Interstitial Ti in TiSn7O16 in Immm was studied in DFT-HSE06 (remark: further charges may be stable), where its donor level (+/0) above E_v equals 3.37 eV and its donor level (+/0) below E_c equals 0.02 eV.